We ran optB86b-vdW on r²SCAN geometries on substitutional Os on the Si site in Ni3Si (trinickel silicide) in Pm-3m (remark: not checked against measurements) and found that its solution energy of Os relative to bulk Os and bulk Si is 3.06 eV.
When an extra W atom in amorphous SiOₓ with x = 1.5 (charge 0, mean over cells' lowest sites) is calculated with HSE06 on r²SCAN geometries (remark: not checked against measurements; the glass is a bond-switching model), the incorporation energy relative to an isolated W atom is -3.25 eV.
When substitutional Rh on the Si site in ZrSi2 (zirconium disilicide) in Cmcm (the lowest of the inequivalent sites) is calculated with PBEsol on r²SCAN geometries (remark: not checked against measurements), the solution energy of Rh relative to bulk Rh and bulk Si is -0.25 eV.
When substitutional In on the Ti site in Ti3SiC2 (titanium silicocarbide) in P6_3/mmc (the lowest of the inequivalent sites) is calculated with RPBE on r²SCAN geometries (remark: not checked against measurements), the solution energy of In relative to bulk In and bulk Ti is 4.44 eV.